First-principles data

[MACE-MPA-0 (machine-learned potential)] Zr3Ga in Pm-3n, #223: longitudinal wave speed cL in a polycrystal = 4.870 km/s, transverse acoustic velocity vT in polycrystalline form = 2.676 km/s, elastic Debye temperature θD = 325.8 K
[PBEsol] Ag2CdSiS4 in I-42m, #121: directionally averaged hole effective mass (harmonic mean) = 0.877 m₀, GH = 18.32 GPa, modulus of elasticity (Hill average) = 50.48 GPa, elastic stiffness coefficient c11 = 84.95 GPa, elastic stiffness coefficient c12 = 61.91 GPa, elastic stiffness coefficient c13 = 60.40 GPa